Compound	Case	Method	Remark	Harmonic wavenumber [cm-1]
amorphous SiO2 with 4.1 OH per nm²	band of the scissor of CH2 bonded to C and N (mixed with the antisymmetric deformation of CH3 bonded to C; antisymmetric deformation of CH3 bonded to N; the lower in wavenumber of 2 such; one mode per cell) at the reacting site before the step O-H* + (O)2Hf(NEtMe)2* → (O)3Hf(NEtMe)* + HNEtMe (earlier: Hf(NEtMe)4 binds at O-H and loses NEtMe as HNEtMe, then the grafted group loses NEtMe as HNEtMe to another O-H), 1.5 nm² cell	rev-vdW-DF2	such values missed their lab check in r2SCAN+rVV10; one small patch, and a learned potential made the glass	1422